Calculated properties

Q: What does HSE06 give for NaTcO(PO4) in C2/c?
A: The maximum local magnetic moment is 1.49 μ_B, the magnetisation μ_0M is 0.00 T and the energy of the lowest non-ferromagnetic order relative to the ferromagnetic state is -215 meV per magnetic atom.

Q: What does r2SCAN+rVV10 give for NpSe2 (neptunium selenide) in Cmcm?
A: The density is 8.71 g/cm³, the cohesive energy per atom is 5.08 eV/atom and the total density of states (TDOS) at E_F is 0.57 per eV per atom.

Task: estimate the r²SCAN result for TaW3C in P4/nmm (no spin).
Answer: heat of formation -0.28 eV/atom

Q: What does r²SCAN give for Sc2S3 (scandium sulfide) in R3 (non-spin-polarized)?
A: The theoretical energy band gap is 1.48 eV.
Experiment gives Sc2S3 (Fddd) a band gap of 2.78 eV.